First-principles data

r2SCAN+rVV10 predicts that a bilayer of H-WSeTe (Se-W-Te from the bottom) on H-WSeTe (Te-W-Se from the bottom) with its upper layer shifted 5/12 of the cell's long diagonal from AbA AbA stacking (sites lettered from the bottom, anions in capitals, AbA BcB is at 1/3) (remark: not checked against measurements) has a total energy referenced to the AbA BcB-stacked structure of 9.95 meV per unit cell, a distance from the top atomic plane of the lower layer to the bottom atomic plane of the upper layer of 3.263 Å and an electrostatic potential offset between vacuum plateaus (top minus bottom) of -41.8 mV.

r2SCAN+rVV10 gives a bilayer of H-MoSTe (Te-Mo-S from the bottom) on MoSe2 in AbA CaC stacking (sites lettered from the bottom, anions in capitals, strained to a common lattice) (remark: not checked against measurements) a total energy referenced to the AbA BcB-stacked structure of -6.71 meV per unit cell, a distance from the top atomic plane of the lower layer to the bottom atomic plane of the upper layer of 3.454 Å, an electrostatic potential offset between vacuum plateaus (top minus bottom) of -1359.1 mV, an interlayer shear frequency ωS in the rigid-layer model of 16.4 1/cm, a wavenumber of the rigid-layer breathing mode of 27.8 1/cm and an interlayer electron transfer (bottom to top) of -5.73 ×10¹² cm⁻².